According to r2SCAN+rVV10, PhSH adsorbed on bare Cu(111) (not dissociated, surface concentration 1.14E14 cm-2) has a min. d(S–Cu), adsorbate S to surface Cu of 2.37 Å and a maximum change in S–C bond length upon adsorption of 0.013 Å.